| crystal | space group | case | method | result |
|---|---|---|---|---|
| rhombohedral YOF | R-3m | Pt on Y's site | DFT (r2SCAN) | distance from the Pt atom to its nearest neighbour, O (charge -1) 1.98 Å; displacement of the Pt atom from the lattice site (charge -1) 1.13 Å; distance from the Pt atom to its nearest neighbour, O (charge -3) 2.02 Å; displacement of the Pt atom from the lattice site (charge -3) 1.15 Å |
| ferroelectric TaLiO3 | #161 | Pt dopant on a Ta site | hybrid DFT (HSE06) | distance from the Pt atom to its nearest neighbour, O (charge +3) 1.92 Å; displacement of the Pt atom from the lattice site (charge +3) 0.13 Å; distance from the Pt atom to its nearest neighbour, O (charge +2) 1.92 Å; displacement of the Pt atom from the lattice site (charge +2) 0.13 Å; distance from the Pt atom to its nearest neighbour, O (charge +1) 1.90 Å; displacement of the Pt atom from the lattice site (charge +1) 0.10 Å |
| cubic La2O3 | #206 | interstitial Pt | hybrid DFT (HSE06) | distance from the Pt atom to its nearest neighbour, O (charge +4) 2.06 Å; distance from the Pt atom to its nearest neighbour, O (charge +2) 2.08 Å; distance from the Pt atom to its nearest neighbour, O (charge 0) 1.99 Å |